Calculated properties

[r2SCAN+rVV10] α-AlF3(01-12) at its sixfold site, ligand transfer F* + SiCl4 → Cl* + SiFCl3, which hands Cl to a top Al atom (originally bonded to 6 F; already with 2 Cl in place of as many F), 1.92 nm² cell (remark: this method missed its lab check on barriers; the products lie above the transition state; the saddle covers only part of the step): activation energy from the adsorbed state = 0.71 eV, ETS − E_separated reactants = 0.04 eV
[HSE06-D3(BJ)//r2SCAN+rVV10] hydroxylated monoclinic ZrO2(-111), with 4.5 bridging OH per nm², reaction O-H* + Ru(dmbd)(CO)3 → O-Ru(CO)3(dmbd·H)* (Ru(dmbd)(CO)3 = tricarbonyl(2,3-dimethylbutadiene)ruthenium), 1.33 nm² cell (remark: r2SCAN+rVV10 missed its lab check on barriers; a higher saddle may lie on the way; a lower path may exist): activation barrier from the adsorbed state = 1.58 eV, energy of the transition state with respect to the separated reactants = 0.46 eV
[RPBE//r2SCAN+rVV10] bare Cu(111) surface, reaction FC6H4NH2 → C6H5FN* + H* (by C-H scission), 0.88 nm² cell (remark: r2SCAN+rVV10 missed its lab check on barriers): activation barrier from the adsorbed state = 1.38 eV, energy of the transition state with respect to the separated reactants = 1.81 eV
[HSE06-D3(BJ)//r2SCAN+rVV10 with a ωB97M-V cluster correction] otherwise H-covered Ge(001)-2×1, reaction Si3H8(g) → SiH(SiH3)2* + H* (dissociative adsorption) at the two atoms of one dimer (bare Ge and bare Ge), 2.56 nm² cell (remark: r2SCAN+rVV10 missed its lab check on barriers): activation energy from the adsorbed state = 0.80 eV, ETS − E(separated reactants) = 0.03 eV, energy barrier of the reverse step = 2.20 eV, overall reaction barrier, maximum energy rise from any state to a subsequent state = 0.80 eV